Simulation summary

Rb2NaDyF6 in Fm-3m | r2SCAN | distance between the nearest dysprosium and fluorine atoms 2.16 Å | distance between the nearest sodium and fluorine atoms 2.25 Å | distance between the nearest rubidium and fluorine atoms 3.12 Å
K2NpW3O12 in R-3m | r2SCAN+U | distance between the nearest tungsten and oxygen atoms 1.89 Å | distance between the nearest neptunium and oxygen atoms 2.23 Å | distance between the nearest potassium and oxygen atoms 2.78 Å
YRh2Zn4 in P42/mnm | r2SCAN | distance between the nearest rhodium and zinc atoms 2.53 Å | distance between the nearest yttrium and rhodium atoms 3.00 Å
PdAuBr4 in P-1 | r2SCAN+rVV10 | distance between the nearest palladium and bromine atoms 2.44 Å | distance between the nearest gold and bromine atoms 2.54 Å